DFT results

Sn-doped antipolar orthorhombic Pbca HfO2 with 6.25% of the cation sites occupied by Sn, clamped to the polar phase's (111) plane at -2% biaxial strain, in its own lowest orientation, one quasi-random Hf30Sn2O64 cell by r²SCAN+rVV10 => Sn effective coordination number 6.8, mean bond length around Sn 2.111 Å, Hf effective coordination number 6.8, mean bond length around Hf 2.120 Å, O effective coordination number 3.4, mean bond length around O 2.118 Å